Compound & Symmetry & Case & Theory & Result \\
\hline
2H-tin disulfide & P-3m1, no. 164 & nitrogen substitutional on sulfur (NS) & HSE06 & transition level (3+/+) above Ev 0.87 eV; transition level (3+/+) below Ec 1.53 eV; donor level (+/0) above Ev 1.05 eV; donor level (+/0) below Ec 1.35 eV; acceptor level (0/-) above Ev 1.29 eV; acceptor level (0/-) below Ec 1.11 eV \\
Bi2Cu2O2TeSe (100) surface & P4mm, no. 99 & terminated by BiCuOSe over BiCuOTe, from the bulk band edges & HSE06 & electron affinity (EA) 3.74 eV \\